* bare Mo(110), C atom (bonded to 2 H, N and C; one of 2 alike) of intact adsorbed HNEt2, coverage 0.89 per nm²: PBEsol ΔSCF on r2SCAN+rVV10 geometries (remark: its lab check passed, but had no case like this) core-level C 1s binding energy (from the Fermi level, calibrated to one measured line) 285.94 eV
* β-Si3N4(0001) surface with 6.0 NH2 and 6.0 NH groups per nm², C atom (in C4H13N2Si; bonded to N and 3 C) of the adsorbed product of the step N-SiH2(NHtBu)* + NH2 → N-SiH(NH2)(NHtBu)* + H (earlier: SiH2(NHtBu)2 binds at N-H and loses NHtBu as tBuNH2), θ = 0.67 nm⁻²: r2SCAN ΔSCF on r2SCAN+rVV10 geometries (remark: its lab check passed, but had no case like this; the product may have lower forms) core-level C 1s binding energy (from the vacuum level of the adsorbate-free surface, calibrated to one measured line) 290.30 eV
* pristine monoclinic HfO2(-111), C atom (bonded to 3 H and C) of intact adsorbed Pt(MeCp)Me3, θ = 0.76 nm⁻²: PBEsol ΔSCF on r2SCAN+rVV10 geometries (remark: its lab check passed, but had no case like this) core-level C 1s binding energy (from the vacuum level of the adsorbate-free surface, calibrated to one measured line) 290.30 eV
* bare Cu(111) slab, C atom (bonded to 2 H and 2 C; one of 2 alike) of intact adsorbed BuPO3H2, θ = 0.67 nm⁻²: r2SCAN ΔSCF on r2SCAN+rVV10 geometries (remark: its lab check passed, but had no case like this) core-level C 1s binding energy (from the Fermi level, calibrated to one measured line) 284.69 eV